Simulation summary

Within TASK, V_O near the interface of amorphous HfO₂ deposited on monolayer WS₂ (2-coordinated site (all Hf) in amorphous HfO₂, 1.1 Å away from interface 1) (remark: one site in one model; one charge is only metastable; the defect moves or rebonds away from this site; a lower structure may be missing; the same calculation in HSE06 missed its lab check) is found to have a +2/+1 transition energy above the valence-band top of single-layer WS₂ of 3.73 eV.